Simulation summary

According to r²SCAN-D4//rev-vdW-DF2, the sublimation reaction 1/4 Mo₄F₂₀(s) = MoF₅(g) (crystal of discrete molecules packed in C2/m, 1 f.u. in the primitive cell) (remark: the same calculation in rev-vdW-DF2 missed its lab check on differences between like compounds) has an energy of sublimation in the static-lattice approximation of 116.4 kJ/mol and an enthalpy of sublimation at 298 K of 111.3 kJ/mol.
According to rev-vdW-DF2, the sublimation 1/2 Li2(hmds)2(C4H10O)2(s) → LiC10H28NOSi2(g) (C4H10O has SMILES CCOCC) (molecular solid crystallizing in P4̄n2, primitive cell containing 2 formula units) (remark: this method missed its lab check on differences between like compounds; this functional's sublimation energies depend on the pseudopotentials) has an energy of sublimation in the static-lattice approximation of 158.4 kJ/mol and an approximate solid-to-gas enthalpy change at 298 K (static energy change − 2RT) of 153.4 kJ/mol.